Calculated properties

crystal, space group, functional, computed minimum direct band gap [eV], computed E_g (with SOC) [eV]
gamma-C2S, Pnma, HSE06 hybrid DFT, 6.06, 5.93